DFT results

La2CoNiO6 [R-3] | r2SCAN+SOC | density of states within about 0.2 eV of the Fermi energy: 0.652 states/eV per atom | largest on-site spin moment: 1.466 μB | maximum absolute m_orb over all atomic sites: 0.168 μB
Au₂InGaO₄ [Pmma, no. 51] | PET-OMat-S (machine-learned potential) | lowest zone-center optical phonon frequency (negative if imaginary): 40.09 cm^-1 | κl,avg (300 K): 9.504 W m⁻¹ K⁻¹ | isotropic average of the lattice thermal conductivity tensor at 300 K in the absence of isotopic disorder: 9.520 W m⁻¹ K⁻¹
Li₂NiO₂ [Immm, no. 71] | GGA-PBEsol (remark: without LO-TO splitting) | maximum zone-center phonon frequency (no LO-TO splitting): 617 cm^-1
MgCd3S4 [R3m], -4.5% biaxial strain in the (10-10) plane | PET-OMAD-S (machine-learned potential) | lowest zone-center optical phonon frequency (negative if imaginary): 28.36 cm^-1
Mo₂PdSi₃ [Amm2, no. 38] | GGA-PBEsol | density of states within about 0.2 eV of the Fermi energy: 0.760 states/eV per atom
CsHg₂ [Imma, no. 74] | HSEsol+SOC | calculated Eg: 0.00 eV
LaPbO₂Br [I4mm, no. 107] | SG4 | calculated Eg: 2.82 eV
Zn5S3Te2 [C2] | Stillinger-Weber (force field) | arithmetic mean of the Voigt and Reuss shear moduli: 34.70 GPa | VRH-averaged elastic modulus E: 92.04 GPa | maximum zone-centre vibrational frequency of the computational cell: 438.9 cm^-1 | Poisson's ratio from the Hill-averaged bulk and shear moduli: 0.326 | polycrystalline longitudinal sound velocity: 5.282 km/s | aggregate shear-wave velocity VS: 2.682 km/s
Nb₆WPt [I4/mmm, no. 139] | r²SCAN | average volume per atom: 17.3 Å³/atom
Sc3Br2ClI6 [Cm] | rVV10 | electron band mass: 3.13 m₀
Ag3O [P-31m] | MACE-MPA-0 (machine-learned potential) | heat of formation: -0.09 eV/atom
CsLaSeTe [R3m, no. 160] | PET-OMat-S (machine-learned potential) | average volume per atom: 40.3 Å³/atom
InGaPSb [P222₁, no. 17] | HSE | calculated Eg: 0.45 eV
Al₇P₄Sb₃ [R3, no. 146] | BEEF-vdW | harmonic average of the effective mass of holes over crystal directions: 0.317 m₀
CaCuSi₃ [I4mm, no. 107] | HSE | heat of formation: -0.22 eV/atom
Ag2ZnSiS4 [I-4] | ωB97X | average volume per atom: 21.4 Å³/atom